Computed values

| compound | space group | theory | formation energy per atom [eV atom⁻¹] |
|---|---|---|---|
| trigonal PbSnSbO$_{6}$ | P312, #149 | r²SCAN | -1.48 |